{"compound": "low-density a-InGaZnO4 (ρ = 5.53 g/cm³)", "system": "O atom (neighbours Ga at 1.84 Å (which has 4 O), Zn at 1.96 Å (4 O), In at 2.15 Å (5 O)), quenched sample no. 4, free of defects, convolved with a 1 eV broadening function, energies calibrated on the observed peak of ZnO", "method": "r²SCAN with a full core hole", "remark": "such values missed their lab check; a learned potential made the glass", "X-ray absorption onset E_onset at the O K edge (0.25 Mb criterion) [eV]": 531.69, "O K-edge XAS centroid (528–548 eV) [eV]": 538.53, "O K-edge XANES peak energy (peak 1 of 4) [eV]": 533.3, "O K-edge photoabsorption peak location (no. 2 of 4) [eV]": 538.5, "E_peak (O K-edge absorption, peak 3 of 4) [eV]": 540.8, "energy of the 4th of 4 peaks in the oxygen K-edge X-ray absorption spectrum [eV]": 545.4}